Calculated properties

## Cl interstitial in an amorphous Ga-Zn mixed oxide (Ga:Zn = 1:2 by moles of metal), mean over sites
HSE06 (relaxed in HSE06) + transition-state theory with r2SCAN prefactors results
remark: a learned potential made the glass; not checked against measurements; a lower hop is often missed; one hop doesn't show how mobile it is
log10 of the lowest-barrier hop's rate per second (charge -1, Cl moves to another place, at 100 °C): 0.9
log10 of the lowest-barrier hop's rate per second (charge -1, Cl moves to another place, at 250 °C): 4.2
log10 of the lowest-barrier hop's rate per second (charge -1, Cl moves to another place, at 400 °C): 6.1

## H interstitial in an amorphous In-Ga mixed oxide (In:Ga = 2:1 by moles of metal), mean over sites
HSE06 (relaxed in HSE06) + transition-state theory with r2SCAN prefactors results
remark: a learned potential made the glass; not checked against measurements; only 9 of 32 sites gave a value; in r2SCAN it would probably ionise first at some sites; a larger cell would probably lower r2SCAN's barrier at most sites
log10 of the lowest-barrier hop's rate per second (charge -1, from H on metal to a hydroxyl, at 100 °C): -1.9
log10 of the lowest-barrier hop's rate per second (charge -1, from H on metal to a hydroxyl, at 250 °C): 2.5